Calculated properties

We ran HSE06 ΔSCF on r2SCAN+rVV10 geometries on a surface O atom (bonded to Si, and to C of the adsorbate; 1.1 Å below the adsorbate-free surface's top heavy atom) beside reacted MeCHO (inserted into a surface Si-O bond) on a-SiO₂ (4.1 F/nm²) (adsorption density 0.69 nm⁻²) (remark: its lab check passed, but had no case like this; one small patch, and a learned potential made the glass; the surface is metastable, as it has a lower form; other products may be lower) and found that its binding energy Eb of the oxygen 1s level with respect to the vacuum level of the surface without adsorbates (calibrated to one measured line) is 538.53 eV and its EB(O 1s) − EB(substrate O 1s) is -0.27 eV.
When a surface O atom (bonded to H and 2 Al, and to Ta of the adsorbate; donating 2 H bonds to O; level with the adsorbate-free surface's top heavy atom; O-Al 1.88 to 2.02 Å, O-adsorbate Ta 2.30 Å) beside the adsorbed product of the step O-H* + TaCl5 → O-TaCl4* + HCl on hydroxylated α-Al2O3(0001), with 15.3 bridging OH per nm² (coverage 0.73 per nm²) is calculated with PBEsol ΔSCF on r2SCAN+rVV10 geometries (remark: its lab check passed, but had no case like this; the product may have lower forms), the binding energy Eb of the oxygen 1s level with respect to the vacuum level of the surface without adsorbates (calibrated to one measured line) is 535.97 eV and the EB(O 1s) − EB(substrate O 1s) is 1.63 eV.